First-principles data

When gaseous Ga(C5Me5) is calculated with PBE0-D3(BJ), the dipole moment is 0.83 D, the HOMO energy is -6.04 eV, the theoretical HOMO-LUMO gap is 5.79 eV, the zero-point energy is 581.3 kJ/mol, the standard entropy at 298 K is 468 J/(mol K) and the harmonic wavenumber of the strongest infrared band is 3037 cm-1. We ran PBE0-D3(BJ) on gaseous WCl6 and found that its dipole moment is 0.01 D, its HOMO energy is -9.13 eV, its theoretical HOMO-LUMO gap is 4.00 eV, its zero-point energy is 21.4 kJ/mol, its standard entropy at 298 K is 414 J/(mol K) and its harmonic wavenumber of the strongest infrared band is 376 cm-1. When gaseous Mn(MeCp) (name: (methylcyclopentadienyl)manganese) is calculated with ωB97M-V without VV10//ωB97X-D3(BJ), the dipole moment is 0.52 D. When gaseous MoO(OSiH2OSiH2OH)F3 is calculated with ωB97X-D3(BJ), the dipole moment is 3.36 D. When an isolated neutral Si–Cr atom pair (lowest state found, positive when the dipole vector (− to +) points toward Cr) is calculated with scalar-relativistic r2SCAN, the dipole moment (0.15 Å apart) is -0.75 D, the dipole moment (0.2 Å apart) is -0.48 D, the dipole moment (0.25 Å apart) is -1.06 D, the dipole moment (0.3 Å apart) is 1.01 D, the dipole moment (0.35 Å apart) is 6.54 D and the dipole moment (0.4 Å apart) is 6.17 D. We ran ωB97M-V without VV10//ωB97X-D3(BJ) on gaseous NbF3 (name: niobium trifluoride) (remark: a ground state's spin is unsure) and found that its dipole moment is 1.14 D. We ran scalar-relativistic r2SCAN on an isolated neutral Ba–Re atom pair (lowest state found, positive when the dipole vector (− to +) points toward Re) and found that its dipole moment (1.5 Å apart) is -0.78 D, its dipole moment (1.6 Å apart) is -1.03 D, its dipole moment (1.8 Å apart) is -2.03 D, its dipole moment (2 Å apart) is -5.70 D, its dipole moment (2.2 Å apart) is -6.25 D and its dipole moment (2.4 Å apart) is -6.77 D. When gaseous CoH2Cl (name: chlorodihydridocobalt) is calculated with ωB97M-V without VV10//ωB97X-D3(BJ) (remark: a ground state's spin is unsure; a species has a lower, rearranged form), the dipole moment is 3.46 D. We ran PBE0-D3(BJ) on gaseous Sc(OtBu)3 and found that its dipole moment is 0.03 D, its HOMO energy is -7.12 eV, its theoretical HOMO-LUMO gap is 5.81 eV, its zero-point energy is 986.4 kJ/mol, its standard entropy at 298 K is 688 J/(mol K) and its harmonic wavenumber of the strongest infrared band is 1071 cm-1. When an isolated neutral Mg–Kr atom pair (lowest state found, positive when the dipole vector (− to +) points toward Kr) is calculated with scalar-relativistic r2SCAN, the dipole moment (1.1 Å apart) is 3.76 D, the dipole moment (1.2 Å apart) is 3.98 D, the dipole moment (1.3 Å apart) is 4.24 D, the dipole moment (1.4 Å apart) is 4.50 D, the dipole moment (1.5 Å apart) is 4.71 D and the dipole moment (1.6 Å apart) is 4.86 D. When gaseous AlMe2(OAc) (name: (acetato)dimethylaluminium) is calculated with ωB97M-V without VV10//ωB97X-D3(BJ), the dipole moment is 2.30 D. We ran ωB97M-V without VV10//ωB97X-D3(BJ) on gaseous Ni(acac)2 (name: bis(acetylacetonato)nickel) (remark: a ground state's spin is unsure; spin-contaminated) and found that its dipole moment is 0.00 D. We ran ωB97M-V without VV10//ωB97X-D3(BJ) on gaseous Ge(OH)(acac) (name: (acetylacetonato)(hydroxo)germanium) and found that its dipole moment is 2.44 D. When gaseous Ru(acac)(CO)2 (name: (acetylacetonato)dicarbonylruthenium) is calculated with ωB97M-V without VV10//ωB97X-D3(BJ), the dipole moment is 3.49 D. We ran PBE0-D3(BJ) on gaseous Mo(CO)5(SMe2) and found that its dipole moment is 5.46 D, its HOMO energy is -6.35 eV, its theoretical HOMO-LUMO gap is 4.61 eV, its zero-point energy is 313.6 kJ/mol, its standard entropy at 298 K is 562 J/(mol K) and its harmonic wavenumber of the strongest infrared band is 2056 cm-1. We ran PBE0-D3(BJ) on gaseous Cd(OH) and found that its dipole moment is 2.41 D, its HOMO energy is -6.12 eV, its theoretical HOMO-LUMO gap is 2.84 eV, its zero-point energy is 30.5 kJ/mol, its standard entropy at 298 K is 261 J/(mol K) and its harmonic wavenumber of the strongest infrared band is 485 cm-1. We ran rev-vdW-DF2 on gaseous W(C6H6)(CO)3 (from the crystal with space group P21/m, 2 formula units per primitive cell) and found that its dipole moment is 6.47 D and its mean W-C bond length is 2.227 Å. When gaseous RuO3(OSi(CH3)(OSiH3)2)(OH) is calculated with ωB97X-D3(BJ) (remark: a species has a lower, rearranged form), the dipole moment is 1.15 D. When an isolated neutral Ti–Hf atom pair (lowest state found, positive when the dipole vector (− to +) points toward Hf) is calculated with scalar-relativistic r2SCAN, the dipole moment (1.3 Å apart) is -0.72 D, the dipole moment (1.4 Å apart) is -0.75 D, the dipole moment (1.5 Å apart) is -0.74 D, the dipole moment (1.6 Å apart) is -0.76 D, the dipole moment (1.8 Å apart) is -2.15 D and the dipole moment (2 Å apart) is -1.82 D. When gaseous AlBr2 (name: aluminium dibromide) is calculated with ωB97M-V without VV10//ωB97X-D3(BJ), the dipole moment is 1.57 D. When gaseous InH2(tBu) is calculated with PBE0-D3(BJ), the dipole moment is 0.74 D, the HOMO energy is -6.58 eV, the theoretical HOMO-LUMO gap is 4.99 eV, the zero-point energy is 344.6 kJ/mol, the standard entropy at 298 K is 383 J/(mol K) and the harmonic wavenumber of the strongest infrared band is 1768 cm-1. We ran PBE0-D3(BJ) on gaseous Si(GeH3)(OMe)3 and found that its dipole moment is 1.54 D, its HOMO energy is -7.64 eV, its theoretical HOMO-LUMO gap is 7.38 eV, its zero-point energy is 399.4 kJ/mol, its standard entropy at 298 K is 497 J/(mol K) and its harmonic wavenumber of the strongest infrared band is 1139 cm-1. We ran PBE0-D3(BJ) on gaseous AgCl(OH2) and found that its dipole moment is 8.80 D, its HOMO energy is -6.98 eV, its theoretical HOMO-LUMO gap is 5.11 eV, its zero-point energy is 66.4 kJ/mol, its standard entropy at 298 K is 315 J/(mol K) and its harmonic wavenumber of the strongest infrared band is 372 cm-1. When an isolated neutral Si–Hg atom pair (lowest state found, positive when the dipole vector (− to +) points toward Hg) is calculated with scalar-relativistic r2SCAN, the dipole moment (0.25 Å apart) is -4.16 D, the dipole moment (0.3 Å apart) is -5.57 D, the dipole moment (0.35 Å apart) is -3.09 D, the dipole moment (0.4 Å apart) is -1.94 D, the dipole moment (0.45 Å apart) is -1.03 D and the dipole moment (0.5 Å apart) is -0.08 D. We ran ωB97M-V without VV10//ωB97X-D3(BJ) on gaseous CClBr3 (name: tribromochloromethane) and found that its dipole moment is 0.12 D and its mean static electronic polarizability is 13.6 Å³. We ran scalar-relativistic r2SCAN on an isolated neutral Rh–Pb atom pair (lowest state found, positive when the dipole vector (− to +) points toward Pb) and found that its dipole moment (0.4 Å apart) is -0.47 D, its dipole moment (0.45 Å apart) is -3.48 D, its dipole moment (0.5 Å apart) is -0.71 D, its dipole moment (0.6 Å apart) is 2.71 D, its dipole moment (0.7 Å apart) is 3.00 D and its dipole moment (0.8 Å apart) is 2.34 D. When gaseous CuH(hfac) (name: (hexafluoroacetylacetonato)hydridocopper) is calculated with ωB97M-V without VV10//ωB97X-D3(BJ), the dipole moment is 0.87 D. We ran PBE0-D3(BJ) on gaseous La(iPrCp)3 and found that its dipole moment is 1.25 D, its HOMO energy is -5.75 eV, its theoretical HOMO-LUMO gap is 4.95 eV, its zero-point energy is 1322.6 kJ/mol, its standard entropy at 298 K is 730 J/(mol K) and its harmonic wavenumber of the strongest infrared band is 779 cm-1. When gaseous Ir(SiH2Cl)(acac)Cl(CO) (acac: acetylacetonate) is calculated with ωB97X-D3(BJ), the dipole moment is 5.55 D. We ran ωB97M-V without VV10//ωB97X-D3(BJ) on gaseous [InCl3]2 (name: indium trichloride dimer) and found that its dipole moment is 0.00 D. We ran PBE0-D3(BJ) on gaseous AlF2I and found that its dipole moment is 1.16 D, its HOMO energy is -8.42 eV, its theoretical HOMO-LUMO gap is 6.71 eV, its zero-point energy is 16.0 kJ/mol and its standard entropy at 298 K is 319 J/(mol K). We ran PBE0-D3(BJ) on gaseous IrF4 and found that its dipole moment is 0.00 D, its HOMO energy is -10.01 eV, its theoretical HOMO-LUMO gap is 4.21 eV, its zero-point energy is 23.8 kJ/mol and its standard entropy at 298 K is 332 J/(mol K).